Calculated properties

CoNiCu2 in Pmmm, (110) surface, 6.1 Å film; DFT (PBEsol); electronic DOS in a window of about ±0.2 eV centered on the Fermi energy 1.112 states/eV per atom; spin polarization P close to the Fermi level -69.35 %; maximum spin magnetic moment on a single atom 1.710 μB
full-Heusler SnFe2Ti(110) surface, slab thickness = 6.3 Å; DFT (PBEsol) (remark: doubtful); electronic DOS in a window of about ±0.2 eV centered on the Fermi energy 1.403 states/eV per atom
φ-In2Ag(101) surface in I4/mcm, tetragonal, slab thickness = 6.7 Å; DFT (PBEsol) (remark: doubtful); electronic DOS in a window of about ±0.2 eV centered on the Fermi energy 0.470 states/eV per atom
monoclinic tantalum tin sulfide (TaSnS4) in P2/m, monoclinic, nanosheet, 3-layer; optB88-vdW; electronic DOS in a window of about ±0.2 eV centered on the Fermi energy 0.390 states/eV per atom